Computed values

Crystal & Space group & Theory & Result \\
\hline
InGaSSe & P6$_{3}$mc & DFT-LDA & C13 12.82 GPa; C33 40.34 GPa; C44 9.55 GPa; isotropic Poisson ratio (VRH) 0.265 \\
SrMgSe$_{2}$ & P4/mmm & GGA-PBEsol & C13 20.24 GPa; C33 115.5 GPa; C44 24.00 GPa; isotropic Poisson ratio (VRH) 0.243; polycrystalline longitudinal sound velocity 4.660 km s⁻¹; isotropic aggregate V$_{S}$ 2.716 km s⁻¹ \\
Sc2OSSe & P63mc, hexagonal & GGA-PBEsol & C13 43.02 GPa; C33 167.3 GPa; C44 34.55 GPa \\
Zn4SSeTe2 & P3m1 & GGA-PBEsol & C13 34.49 GPa; C33 115.8 GPa; C44 21.50 GPa; isotropic Poisson ratio (VRH) 0.306; polycrystalline longitudinal sound velocity 4.167 km s⁻¹; isotropic aggregate V$_{S}$ 2.201 km s⁻¹ \\
InGaSe$_{3}$ & R3m & PBE+D4 & C13 16.81 GPa; C33 50.62 GPa; C44 10.05 GPa; isotropic Poisson ratio (VRH) 0.295 \\
Fe$_{5}$PtNi$_{4}$ & P4/mmm & GGA-PBEsol & C13 167.4 GPa; C33 321.4 GPa; C44 138.9 GPa; largest atomic spin magnetic moment 2.639 μB; isotropic Poisson ratio (VRH) 0.290; polycrystalline longitudinal sound velocity 5.926 km s⁻¹ \\
BiSi$_{2}$TaO$_{8}$ & I$\bar{4}$m2 & GGA-PBE & C13 123.8 GPa; C33 439.1 GPa; C44 67.19 GPa \\
AgCu & P3m1 & GGA-PBEsol & C13 91.78 GPa; C33 213.0 GPa; C44 34.08 GPa; isotropic Poisson ratio (VRH) 0.364; polycrystalline longitudinal sound velocity 4.337 km s⁻¹; isotropic aggregate V$_{S}$ 2.005 km s⁻¹ \\
Na$_{3}$PSe$_{4}$ & P$\bar{4}$2$_{1}$c & GGA-PBE & C13 13.63 GPa; C33 32.51 GPa; C44 5.60 GPa \\
Mg2CdZn3O6 & P3m1 & GGA-PBEsol & C13 107.7 GPa; C33 298.7 GPa; C44 63.02 GPa \\
ZrTiS$_{2}$ & P4mm & GGA-PBEsol & C13 73.19 GPa; C33 169.6 GPa; C44 36.79 GPa; isotropic Poisson ratio (VRH) 0.301; polycrystalline longitudinal sound velocity 6.165 km s⁻¹; isotropic aggregate V$_{S}$ 3.292 km s⁻¹ \\
WGeSi & I4mm & GGA-PBEsol & C13 102.9 GPa; C33 456.2 GPa; C44 177.7 GPa \\
In$_{2}$GaAl$_{2}$P$_{5}$ & R3m & GGA-PBE & C13 36.63 GPa; C33 143.4 GPa; C44 35.11 GPa \\
RuNiGe$_{2}$ & P4/mmm & GGA-PBEsol & C13 156.6 GPa; C33 263.4 GPa; C44 39.41 GPa; isotropic Poisson ratio (VRH) 0.388; polycrystalline longitudinal sound velocity 5.125 km s⁻¹; isotropic aggregate V$_{S}$ 2.189 km s⁻¹ \\
SnZnSSe & R3m & rev-vdW-DF2 & C13 11.49 GPa; C33 28.51 GPa; C44 4.45 GPa; isotropic Poisson ratio (VRH) 0.306 \\
In$_{5}$GaP$_{6}$ & P3m1 & GGA-PBE & C13 32.73 GPa; C33 122.0 GPa; C44 29.46 GPa; isotropic Poisson ratio (VRH) 0.271; Vickers hardness (empirical model) 5.007 GPa \\
ZnGeBr6 & R3 & PBEsol+D3 & C13 7.47 GPa; C33 32.56 GPa; C44 8.09 GPa; isotropic Poisson ratio (VRH) 0.259 \\
HfZrNi$_{2}$Sn$_{2}$ & R3m & DFT-LDA & C13 95.00 GPa; C33 252.1 GPa; C44 91.27 GPa \\
Ga$_{2}$AlPAs$_{2}$ & I$\bar{4}$m2 & GGA-PBEsol & C13 54.35 GPa; C33 116.9 GPa; C44 55.92 GPa; isotropic Poisson ratio (VRH) 0.253; Vickers hardness (empirical model) 6.706 GPa; polycrystalline longitudinal sound velocity 5.527 km s⁻¹ \\
Li2Ag2Cl3Br & R3m & GGA-PBEsol & C13 34.44 GPa; C33 60.34 GPa; C44 11.07 GPa; isotropic Poisson ratio (VRH) 0.373; polycrystalline longitudinal sound velocity 3.521 km s⁻¹; isotropic aggregate V$_{S}$ 1.585 km s⁻¹ \\
MgZn$_{4}$Te$_{5}$ & R3m & GGA-PBE & C13 23.28 GPa; C33 77.75 GPa; C44 16.23 GPa \\
Ga$_{2}$AlP$_{2}$As & P3m1 & GGA-PBE & C13 33.45 GPa; C33 151.0 GPa; C44 40.88 GPa \\
Ni$_{2}$SSe & P$\bar{6}$m2 & GGA-PBEsol & C13 112.7 GPa; C33 212.7 GPa; C44 6.75 GPa \\
CeAgCuGe$_{2}$ & I$\bar{4}$m2 & GGA-PBE & C13 66.70 GPa; C33 137.8 GPa; C44 54.67 GPa \\
CdTiPAs & R3m & GGA-PBE & C13 42.15 GPa; C33 66.35 GPa; C44 8.78 GPa \\
Al$_{5}$GaN$_{6}$ & P31m & GGA-PBEsol & C13 103.7 GPa; C33 368.3 GPa; C44 106.4 GPa; isotropic Poisson ratio (VRH) 0.255; Vickers hardness (empirical model) 17.74 GPa; polycrystalline longitudinal sound velocity 9.735 km s⁻¹ \\
Cu$_{2}$GaBSe$_{4}$ & I$\bar{4}$ & PBE+D3(BJ) & C13 63.82 GPa; C33 109.0 GPa; C44 40.94 GPa; isotropic Poisson ratio (VRH) 0.313; polycrystalline longitudinal sound velocity 4.704 km s⁻¹; isotropic aggregate V$_{S}$ 2.453 km s⁻¹ \\
In$_{5}$P$_{4}$As & R3m & GGA-PBE & C13 30.92 GPa; C33 109.9 GPa; C44 26.04 GPa; isotropic Poisson ratio (VRH) 0.278; Vickers hardness (empirical model) 4.468 GPa \\
NaLiCu$_{2}$Se$_{2}$ & P4mm & optB88-vdW & C13 33.96 GPa; C33 58.67 GPa; C44 18.16 GPa; isotropic Poisson ratio (VRH) 0.315 \\
Cd$_{5}$HgS$_{5}$Se & P31m & GGA-PBEsol & C13 43.38 GPa; C33 92.98 GPa; C44 14.27 GPa; isotropic Poisson ratio (VRH) 0.372 \\
LuHf$_{2}$Zr & P$\bar{6}$m2 & GGA-PBEsol & C13 53.83 GPa; C33 171.0 GPa; C44 47.52 GPa; isotropic Poisson ratio (VRH) 0.259; polycrystalline longitudinal sound velocity 3.778 km s⁻¹; isotropic aggregate V$_{S}$ 2.155 km s⁻¹ \\
Sc$_{2}$Ge$_{2}$S$_{5}$ & P$\bar{3}$m1 & DFT-LDA & C13 26.04 GPa; C33 76.06 GPa; C44 19.39 GPa; isotropic Poisson ratio (VRH) 0.263 \\